Calculated properties

| Compound | System | Theory | Remark | Result |
|---|---|---|---|---|
| HfO2 in space group Pca2₁ (No. 29) | (111) film at +1% biaxial strain, uniform polarization reversal with oxygen crossing the cation planes, through Pbcm | HSE06 on r²SCAN+rVV10 geometries | - | calculated energy band gap (at the transition state) 5.8 eV |
| rutile TiO2 supercell (12 formula units) containing 1 oxygen vacancy and 2 Er substituting for Ti | lowest arrangement found, stress-free, space group Pm | HSE06 on r²SCAN+rVV10 geometries | not checked against measurements; the rutile cell can't hold a distortion that may lower it; its symmetry isn't settled; 4f levels left out | calculated energy band gap 3.6 eV |
| polar orthorhombic (Pca21) Hf0.5Zr0.5O2 with Y on 6.25% of the cation sites and compensating vacancies on 1.56% of the O sites | clamped to the polar phase's (001) plane at -1% biaxial strain, in its own lowest orientation, one quasi-random Hf15Zr15Y2O63 cell | r²SCAN+rVV10 | not checked against measurements | calculated energy band gap (counting any defect levels) 3.8 eV |
| brookite TiO2 with 4 Al for Ti and 2 O vacancies in 8 formula units | lowest arrangement found, stress-free, space group Pc | HSE06 on r²SCAN+rVV10 geometries | not checked against measurements; the brookite cell is partly reconstructed; the brookite cell's phonons weren't tested | calculated energy band gap 4.2 eV |
| a bilayer of α-In2Se3-type In2S3 (fourfold side down) on α-In2Se3-type In2S3 (fourfold side up) in AcBbA BaAcB stacking | sites lettered from the bottom, anions in capitals | optB86b-vdW | not checked against measurements; a layer's own planes slip at some shifts, so it may keep its form only by symmetry | calculated energy band gap 0.9 eV |
| α-PbO2-type TiO2 with 2 W for Ti and 1 Ti vacancy in 8 formula units | lowest arrangement found, stress-free, space group P1 | HSE06 on r²SCAN+rVV10 geometries | not checked against measurements; the α-PbO2-type cell's phonons weren't tested | calculated energy band gap 4.1 eV |
| lanthanum and aluminum co-doped monoclinic ZrO2 (P21/c) on 6.25% and 6.25% of cation sites respectively, with 3.12% of O sites vacant for charge compensation | stress-free, one quasi-random Zr28La2Al2O62 cell | r²SCAN+rVV10 | not checked against measurements | calculated energy band gap (counting any defect levels) 4.1 eV |
| tetragonal (P42/nmc) Hf0.5Zr0.5O2:La with La at a cation-site fraction of 18.8% and compensating V_O at an O-site fraction of 4.69% | stress-free, one quasi-random Hf13Zr13La6O61 cell | HSE06 on r²SCAN+rVV10 geometries | not checked against measurements; the tetragonal cell is distorted, and is tetragonal only on average; nearer to cubic than to tetragonal | calculated energy band gap (counting any defect levels) 5.2 eV |
| HfO2:Ti (Pca2₁, Ti on 6.25% of cation sites) | clamped to the polar phase's (111) plane at +1% biaxial strain, in its own lowest orientation, one quasi-random Hf30Ti2O64 cell | HSE06 on r²SCAN+rVV10 geometries | not checked against measurements | calculated energy band gap (counting any defect levels) 4.7 eV |
| polar orthorhombic (Pca21) Hf0.5Zr0.5O2 with Ti on 6.25% of the cation sites | clamped to the polar phase's (001) plane at +1% biaxial strain, in its own lowest orientation, one quasi-random Hf15Zr15Ti2O64 cell | DFT (r2SCAN) | not checked against measurements | calculated energy band gap (counting any defect levels) 3.4 eV |
| charge-compensated La/Ga co-doped polar orthorhombic Hf0.5Zr0.5O2 (Pca2_1) with La on 3.12% and Ga on 3.12% of cation sites and vacancies on 1.56% of O sites | stress-free, one quasi-random Hf15Zr15LaGaO63 cell | HSE06 on r²SCAN+rVV10 geometries | not checked against measurements | calculated energy band gap (counting any defect levels) 5.1 eV |
| the head-to-tail 90° domain wall on (101) in polar orthorhombic (Pca21) Zr0.75Hf0.25O2 | a twin that exchanges a and c, by the operation (c,-b,a), cations ordered with one Hf in each 12-atom cell | HSE06 on r²SCAN+rVV10 geometries | not checked against measurements | calculated energy band gap (of a single domain, on the supercell's k-mesh) 5.6 eV; calculated energy band gap (with the walls, on the supercell's k-mesh) 5.2 eV; VBM shift relative to a single domain 0.28 eV; change in conduction band minimum from the single-domain value -0.08 eV; size of the potential step across the wall 0.18 eV |
| wurtzite-type GaN | (0001) film at +3% biaxial strain, lowest unconstrained path found for polarization reversal in 48 formula units | HSE06 on r²SCAN+rVV10 geometries | - | calculated energy band gap (at the transition state) 2.8 eV |
| 180° domain wall on the (100) plane in tetragonal BaTiO3 | at -2.5% biaxial strain across the polar axis | r²SCAN+rVV10 | not checked against measurements | calculated energy band gap (of a single domain, on the supercell's k-mesh) 2.3 eV; calculated energy band gap (with the walls, on the supercell's k-mesh) 2.3 eV; VBM shift relative to a single domain 0.00 eV; change in conduction band minimum from the single-domain value -0.01 eV |
| CaTiO3 perovskite containing 1 titanium vacancy and 2 oxygen vacancies per 8 formula units | lowest arrangement found, stress-free, space group P1 | DD-PBE0 on r²SCAN+rVV10 geometries | not checked against measurements | calculated energy band gap 3.9 eV |
| 3-layer stack of MoSi2N4 in AbBcBbA BcCaCcB AbBcBbA stacking | sites lettered from the bottom, anions in capitals | rev-vdW-DF2 | not checked against measurements | calculated energy band gap 1.6 eV |